We ran HSE06 on ordered MnCo₄Al₂.₅In₀.₅ (space group P2/m, monoclinic) and found that its calculated Eg is 0.00 eV.